Simulation summary

According to rev-vdW-DF2, the reaction MoF5* + BH2* → MoF4* + BH2F* on Mo(110) (remark: the saddle is only one stage's, and another may be higher; DFT didn't follow the whole path) has a length of the breaking Mo-F bond in the transition state of 2.19 Å, a fluorine-boron distance in the activated complex (bond being formed) of 1.76 Å, a rigid-slab imaginary frequency at the first-order saddle point, given as a positive number of 353 cm⁻¹, a net QTAIM charge on the adsorbate in the transition state of -1.87 e and a zero-point vibrational energy correction to the forward reaction barrier of 0.01 eV.
According to rev-vdW-DF2, MoF₆(ads) → MoF₅(ads) + F(ads) on Si-terminated Mo₃Si(110) (remark: the barrier may be too low, as DFT didn't follow the whole path) has a length of the breaking Mo-F bond in the transition state of 2.58 Å, a rigid-slab imaginary frequency at the first-order saddle point, given as a positive number of 42 cm⁻¹, a net QTAIM charge on the adsorbate in the transition state of -1.75 e and a zero-point vibrational energy correction to the forward reaction barrier of 0.03 eV.